Calculated properties

Within PW91, Li2NbBiO6 (R3) is found to have a hole effective mass (harmonic mean over directions) of 2.255 m_0.

Pb2ZrTiO6 (PZT 50/50) (Fm-3m) was studied in DFT (r2SCAN), where its hole effective mass (harmonic mean over directions) equals 0.479 m_0.

TiO2 (titanium dioxide) (P3221) (ε = +1.6% along [1-100], all other strain components zero) was studied in DFT (PBEsol) (remark: doubtful), where its hole effective mass (harmonic mean over directions) equals 1.692 m_0. In the lab, unstrained TiO2 (anatase, I41/amd) shows a hole mass of 0.8 m_e.

Within GFN1-xTB (tight binding), alpha-silicon nitride (P31c) ([1-100]–[0001] shear strain: +3%) (remark: doubtful) is found to have a hole effective mass (harmonic mean over directions) of 2.400 m_0.

Zr2TiSiO8 (Cmm2) was studied in DFT (PBE), where its hole effective mass (harmonic mean over directions) equals 2.451 m_0.

Within mBJ, PbZnSSe (R3m) is found to have a hole effective mass (harmonic mean over directions) of 0.338 m_0.

NaAuRe2O8 (I-4) (at 4.5 GPa) was studied in BLYP (remark: doubtful), where its hole effective mass (harmonic mean over directions) equals 3.958 m_0.

Cd6ZnSTe6 (Cm) (+1% biaxial (100) strain at constant perpendicular cell length) was studied in DFT (PBEsol), where its hole effective mass (harmonic mean over directions) equals 0.141 m_0, its energy relative to the unstrained structure equals 1.603 meV per atom and its average in-plane normal stress (+ tensile, − compressive) equals 0.983 GPa.

Within DFT (PBE), WGeO4 (Pnna) ((010) in-plane biaxial strain of +0.5%) is found to have a hole effective mass (harmonic mean over directions) of 2.998 m_0, an energy relative to the unstrained structure of 0.182 meV per atom and an average in-plane normal stress (+ tensile, − compressive) of 0.750 GPa.

GeHfO4 (P312) was studied in DFT (PBEsol) (remark: doubtful), where its hole effective mass (harmonic mean over directions) equals 2.808 m_0.

Within PBEsol+D3, Mg3H4O5 (P-3m1) (-1% uniaxial strain along [1-100]) is found to have a hole effective mass (harmonic mean over directions) of 1.256 m_0.

Within DFT (PBEsol), Sr2InVO6 (Fm-3m) (fixed Sr2InTaO6 cell) (remark: doubtful) is found to have a hole effective mass (harmonic mean over directions) of 1.266 m_0.

moschelite (mercurous iodide) (I4/mmm) was studied in BLYP+D3(BJ) (remark: doubtful: it relaxed to a cell whose proportions differ from the given one's by over 8%), where its hole effective mass (harmonic mean over directions) equals 0.353 m_0.

Within DFT (LDA), AgCu5Cl6 (P3m1) is found to have a hole effective mass (harmonic mean over directions) of 0.875 m_0, a VRH shear modulus G of 10.33 GPa, a VRH Young's modulus of 29.47 GPa, an elastic stiffness c11 of 74.28 GPa and an elastic stiffness c12 of 56.64 GPa.

Zn2GeSiN4 (P21) (+6.75% shear strain between [001] and [010]) was studied in DFT (r2SCAN), where its hole effective mass (harmonic mean over directions) equals 0.721 m_0, its energy relative to the unstrained structure equals 16.39 meV per atom and its shear stress τ equals 7.163 GPa.

Within DFT (r2SCAN), Mg2ZnHgSTe3 (Pmm2) ((001) in-plane biaxial strain of -1%) is found to have a hole effective mass (harmonic mean over directions) of 0.516 m_0, an energy relative to the unstrained structure of 0.921 meV per atom and an average in-plane normal stress (+ tensile, − compressive) of -0.495 GPa.